When AlB2-type ZrB2 (10-11) (10.8 Å thick layer) is calculated with optB88-vdW, the near-Fermi-level density of states (DOS, window half-width ≈ 0.2 eV) is 0.277 states/eV per atom.

When the (11-20) surface of SrAgIn2 (space group R-3m) (9.3 Å film) is calculated with LDA, the near-Fermi-level density of states (DOS, window half-width ≈ 0.2 eV) is 0.550 states/eV per atom.

When orthorhombic Ta2SnSe4 (space group Imm2, #44) is calculated with r²SCAN, the near-Fermi-level density of states (DOS, window half-width ≈ 0.2 eV) is 0.359 states/eV per atom.

We ran r2SCAN+D3(BJ) on tetragonal Y3Ge2 (100) (space group P4/mbm, #127) (7.5 Å thick layer) and found that its near-Fermi-level density of states (DOS, window half-width ≈ 0.2 eV) is 1.240 states/eV per atom.

When tetragonal Hf4RuZn3 (110) (space group P4/mmm, #123) (9.2 Å thick layer) is calculated with HSE06, the near-Fermi-level density of states (DOS, window half-width ≈ 0.2 eV) is 0.584 states/eV per atom.

When orthorhombic Co5CuAl6 (010) (space group Cmmm, #65) (6.1 Å thick layer) is calculated with r²SCAN (remark: doubtful), the near-Fermi-level density of states (DOS, window half-width ≈ 0.2 eV) is 0.519 states/eV per atom.

We ran r²SCAN on tetragonal Ir3Co (100) (space group I4/mmm, #139) (7.5 Å thick layer) and found that its near-Fermi-level density of states (DOS, window half-width ≈ 0.2 eV) is 1.042 states/eV per atom, its spin polarisation of the electronic states near the Fermi level is -15.87 % and its maximum site-projected spin moment is 2.176 μB.

When hexagonal BaGaAl (11-20) (space group P-6m2, #187) (13.3 Å thick layer) is calculated with PBEsol+D3(BJ), the near-Fermi-level density of states (DOS, window half-width ≈ 0.2 eV) is 0.783 states/eV per atom.

We ran PBEsol on monoclinic Ru2Ir3Co2 (100) (space group C2/m, #12) (4.3 Å thick layer) and found that its near-Fermi-level density of states (DOS, window half-width ≈ 0.2 eV) is 1.527 states/eV per atom, its spin polarisation of the electronic states near the Fermi level is -15.53 % and its maximum site-projected spin moment is 1.664 μB.

We ran PBEsol on a (110) slab of NbRhAl2 (≈8-Å-thick layer with the outermost Al substituted by Ru, indices in the ordered crystal's lattice basis) and found that its near-Fermi-level density of states (DOS, window half-width ≈ 0.2 eV) is 0.859 states/eV per atom.

When tetragonal W4Mo5 (110) (space group I4/mmm, #139) (13.3 Å thick layer) is calculated with vdW-DF-C09, the near-Fermi-level density of states (DOS, window half-width ≈ 0.2 eV) is 0.686 states/eV per atom.

We ran r²SCAN on orthorhombic HfIn2 (010) (space group Cmmm, #65) (6.7 Å thick layer) (remark: doubtful) and found that its near-Fermi-level density of states (DOS, window half-width ≈ 0.2 eV) is 0.471 states/eV per atom.